First-principles data

## (11-20) Cd3HgZnTe5 surface (space group R3m, no. 160), 6.9 Å slab
PBE results
surface energy per unit area: 0.19 J/m2

## (001) cadmium metastannate surface (space group C2/m, no. 12), 21.6 Å slab
PBEsol results
remark: doubtful: it includes the strain energy of another functional's geometry
surface energy per unit area: 1.00 J/m2